{"formula": "borophosphosilicate glass with three B and two P to 14 Si (modelled as Si28B6P4O75)", "case": "reaction Si-O + HBr → Si-Br + H-O of one molecule with one Si-O bond, at one 1.62 Å bond picked for a low transition state, with the attacked Si bonded to 4 O, and the leaving O to 1 B and 1 Si at an angle of 123° to the bond", "xc": "transition-state theory on r2SCAN+rVV10", "remark": "not checked against measurements; the glass is a bond-switching model; rough, as the saddle's unstable mode wasn't resolved; a higher saddle may lie on the way; no tunnelling or back reaction", "base-10 logarithm of the ZPE-inclusive rate prefactor in s⁻¹ at 900 °C": 11.3}
{"formula": "amorphous indium gallium oxide with an atomic In:Ga ratio of 1:2", "case": "In atom (bonded to 5 O at 2.09 to 2.18 Å), defect-free, quenched sample 5", "xc": "HSE06 on r2SCAN geometries", "remark": "such values missed their lab check, which had only other elements; a learned potential made the glass", "¹¹⁵In nuclear quadrupole coupling constant (C_Q) [MHz]": 187}
{"formula": "gaseous Ca(O2CH)2", "case": "name: bis(formato)calcium", "xc": "G0W0@ωB97X-D3(BJ)//ωB97X-D3(BJ)", "remark": "not checked against measurements", "ionisation energy of occupied level 8, counted from the highest, degenerate levels grouped [eV]": 33.3}
{"formula": "scission of surface-bound CH3OH into surface-bound CH3 and OH on Ir(211) predosed with F to 12.8 atoms/nm²", "case": "1.09 nm² cell", "xc": "optB88-vdW//rev-vdW-DF2", "remark": "the same calculation in rev-vdW-DF2 missed its lab check on clean surfaces' barriers; the layer rearranges into a higher form than its reference, and a lower one may exist; the barrier may be far too high, as the path may not begin at the reactant's lowest pose", "reverse activation energy relative to the separately adsorbed products [eV]": 0.90}
{"formula": "CH3CH2I on the cymene-covered Ru(0001) surface (0.6 cymene nm⁻²)", "case": "1.59 nm² cell, cymene: p-cymene", "xc": "r2SCAN+rVV10//rev-vdW-DF2", "remark": "the same calculation in rev-vdW-DF2 missed its lab check on clean surfaces", "adsorbate binding energy (negative = attractive) [eV]": -1.52}
{"formula": "bare Co(0001)", "case": "ordered monolayer of the carboxylic acid C8H8O2 (R-COOH → RCOO* + ½ H2, R = benzyl), 3.81 molecules per nm², 2 per cell", "xc": "r2SCAN+rVV10 on rev-vdW-DF2 geometries", "remark": "not checked against measurements", "ΔE_rxn per molecule (vs uncoated surface + gas, negative if favourable) [eV]": -1.59, "work function Φ of the uncoated substrate [eV]": 5.12}
{"formula": "indium monophosphide (InP)", "case": "Cd_In-P_In complex, charge -1, C1 symmetry", "xc": "RPBE at r2SCAN's lattice", "average P–P bond length over 3 bonds to the defect P in a 64-site supercell with one k-point [angstrom]": 2.260}
{"formula": "rhombohedral YOF", "sg": "R-3m", "case": "Rh on Y's site", "xc": "hybrid DFT (HSE06)", "closest rhodium–oxygen distance, charge state 0 [angstrom]": 1.97, "Rh dopant offset from the lattice site at q = 0 [angstrom]": 0.22, "closest rhodium–oxygen distance, charge state -1 [angstrom]": 1.97, "Rh dopant offset from the lattice site at q = -1 [angstrom]": 0.97, "closest rhodium–oxygen distance, charge state -2 [angstrom]": 2.03, "Rh dopant offset from the lattice site at q = -2 [angstrom]": 1.19}
{"formula": "interstitial H in amorphous In-Ga-Zn oxide (In:Ga:Zn = 3:1:1)", "case": "168-atom sample no. 2", "xc": "r2SCAN + transition-state theory", "remark": "a learned potential made the glass; not checked against measurements", "H/D isotope effect on diffusivity (D_H/D_D) at 100 °C": 2.1, "H/D isotope effect on diffusivity (D_H/D_D) at 200 °C": 1.9}
{"formula": "the gas-phase dissociative electron attachment e⁻ + MnCp(CO)2(NH3) → MnCp(CO)2⁻ + NH3", "xc": "B2GP-PLYP-D3(BJ)//ωB97X-D3(BJ)", "remark": "not checked against measurements; the double hybrid and the other functionals disagree; spin-contaminated", "thermodynamic threshold (T = 0 K) [eV]": 0.83}
{"formula": "amorphous SiO2 with 4.1 OH per nm²", "case": "band of the C-C stretch of CH3 bonded to C (mixed with the N-C stretch of CH3 bonded to N; the higher in wavenumber of 2 such; 2 modes per cell) at the reacting site before the step O-H* + (O)2Hf(NEtMe)2* → (O)3Hf(NEtMe)* + HNEtMe (earlier: Hf(NEtMe)4 binds at O-H and loses NEtMe as HNEtMe, then the grafted group loses NEtMe as HNEtMe to another O-H), 1.5 nm² cell", "xc": "rev-vdW-DF2", "remark": "one small patch, and a learned potential made the glass", "mean bond length ⟨r⟩ of the stretching bonds [angstrom]": 1.525}
{"formula": "molybdenum mononitride (MoN)", "sg": "Pnma", "case": "Sc diffusion via vacancies, on Mo's site, paired with a vacancy of Mo, axes b < c < a", "xc": "RPBE on r2SCAN geometries", "remark": "not checked against measurements; the perfect host can distort, which makes this less sure; a structure wasn't relaxed in its final electronic state; activation energies built on it missed their lab check", "in-plane migration barrier, (100) plane [eV]": 2.86, "upper bound on the 3D migration barrier [eV]": 3.33, "peak energy of the highest impurity–vacancy exchange step, measured from the most strongly bound impurity–vacancy pair [eV]": 2.06}